Simulation summary

CH₃I on (010)-oriented NiSi with a mixed Ni/Si terminating layer (crystal axes chosen so that b < a < c) was studied in optB88-vdW//rev-vdW-DF2 (remark: the same calculation in rev-vdW-DF2 missed its lab check), where its adsorption energy E_ads (negative = bound) equals -0.68 eV and its E_form (ref. CH₄(g), HI(g), H₂(g)) equals -0.05 eV.

Within RPBE//rev-vdW-DF2, Si₂H₆ on N(CH₃)₂-covered, Si-terminated TaSi₂(10-12) (N(CH₃)₂ coverage 3.9 nm⁻²) (surface cell area 1.53 nm²) (remark: the same calculation in rev-vdW-DF2 missed its lab check on clean surfaces; an adsorbed state may be short-lived) is found to have an adsorption energy E_ads (negative = bound) of 0.22 eV.

Within r²SCAN+rVV10, Ti(NMe2)4 adsorbed on Si(111), with one Cl on each top Si atom (adsorbed as the whole molecule, 0.87 per square nanometre) (remark: not checked against measurements; the gap nearly closes, so it's sensitive to the cell and method) is found to have an adsorption energy (negative if bound) of -0.56 eV.

Within HSE06-D3//r²SCAN+rVV10, XeF₂ adsorbate on bixbyite Y₂O₃(111) bearing 3.1 bridging F per nm² from fluorination (adsorbed as the whole molecule, 0.52 per square nanometre) (remark: not checked against measurements; at best metastable, as a reacted form is lower in r2SCAN+rVV10) is found to have an adsorption energy (negative if bound) of -0.72 eV.

Within r²SCAN+rVV10//rev-vdW-DF2, H2O adsorbed on Rh(211) precovered with 1.7 (Cp) per nm² (1.78 nm² cell) (remark: the same calculation in rev-vdW-DF2 missed its lab check on clean surfaces; the search may have missed a lower arrangement of the layer; the slab's lower magnetic state isn't used) is found to have an adsorption energy E_ads (negative = bound) of -0.77 eV.

Within rev-vdW-DF2, N₂H₄ on I-precovered Mo(110) (5.3 I/nm²) (surface cell area 1.12 nm²) (remark: this method missed its lab check on clean surfaces) is found to have an adsorption energy E_ads (negative = bound) of -1.29 eV and a shift in adsorption energy vs. the clean surface (positive if weaker) of 0.44 eV.

Within r²SCAN+rVV10//rev-vdW-DF2, Ru(dmpd)2 adsorbed on Ru(10-15) precovered with 11.8 H per nm² (1.69 nm² cell, dmpd: 2,4-dimethylpentadienyl) (remark: the same calculation in rev-vdW-DF2 missed its lab check on clean surfaces; an adsorbed state may be short-lived) is found to have an adsorption energy E_ads (negative = bound) of -2.88 eV.

Within rev-vdW-DF2//r²SCAN+rVV10, Hf(NMe2)4 adsorbed on hydroxylated MgO(111), with 13.1 bridging OH per nm² (adsorbed as the whole molecule, 1.09 per square nanometre) (remark: not checked against measurements) is found to have an adsorption energy (negative if bound) of -0.82 eV.

AlMe2(OiPr) adsorbed on Ge(100)-(2×1), with one OH and one H on each dimer, and every OH on the same side of the row (coverage 0.78 per nm², intact) was studied in HSE06-D3//r²SCAN+rVV10 (remark: not checked against measurements; counts from the monomer, though the vapour can be largely dimers), where its adsorption energy (negative if bound) equals -1.94 eV.

Within rev-vdW-DF2//r²SCAN+rVV10, SiHCl3 adsorbed on bare GaN(10-10) (coverage 1.01 per nm², intact) (remark: not checked against measurements; at best metastable, as a reacted form is lower in r2SCAN+rVV10) is found to have an adsorption energy (negative if bound) of -0.60 eV.

Co(EtCp)2 adsorbed on Si-terminated CoSi2(111) precovered with 8.1 H per nm² (surface cell area 1.49 nm²) was studied in RPBE//rev-vdW-DF2 (remark: the same calculation in rev-vdW-DF2 missed its lab check on clean surfaces; the layer has a lower arrangement that the search missed), where its adsorption energy E_ads (negative = bound) equals 0.00 eV.

NH₂ adsorbed on α-quartz SiO₂(10-10) with 7.6 vicinal silanols per nm² (adsorbed as the whole molecule, 0.76 per square nanometre) was studied in ωB97M-V//r²SCAN+rVV10 (remark: the same calculation in r2SCAN+rVV10 missed its lab check), where its adsorption energy (negative if bound) equals -0.51 eV.

adsorbed PF₃ on the mixed Ru/Si-terminated (110) surface of CsCl-type RuSi with a precoverage of 12.3 Si atoms per nm² (surface cell area 0.97 nm²) was studied in rev-vdW-DF2 (remark: this method missed its lab check on clean surfaces), where its adsorption energy E_ads (negative = bound) equals -0.42 eV and its shift in adsorption energy vs. the clean surface (positive if weaker) equals 1.14 eV.

Within HSE06-D3//r²SCAN+rVV10, CoCp(CO)2 adsorbed on aminated monoclinic HfO2(001), with 3.8 bridging NH2 and 3.8 bridging OH per nm² (coverage 0.95 per nm², intact) (remark: not checked against measurements; the surface is metastable, as it has a lower form; at best metastable, as a reacted form is lower in r2SCAN+rVV10) is found to have an adsorption energy (negative if bound) of -0.80 eV.

Rh(CH₂CHCH₂)(CO)₂ on the Si-terminated RhSi(011) surface (MnP type, axes b < a < c) with a precoverage of 7.6 Cl per nm² (surface cell area 1.58 nm²) was studied in optB88-vdW//rev-vdW-DF2 (remark: the same calculation in rev-vdW-DF2 missed its lab check on clean surfaces; the layer rearranges into a higher form than its reference, and a lower one may exist), where its adsorption energy E_ads (negative = bound) equals -1.08 eV and its shift in adsorption energy vs. the clean surface (positive if weaker) equals 1.65 eV.

NbI₅/NbSi₂(10-12) (Si-terminated, Si precoverage 13.7 nm⁻²) (surface cell area 1.53 nm²) was studied in optB88-vdW//rev-vdW-DF2 (remark: the same calculation in rev-vdW-DF2 missed its lab check on clean surfaces; the surface itself rearranges; the layer has a lower arrangement that the search missed), where its adsorption energy E_ads (negative = bound) equals -2.65 eV.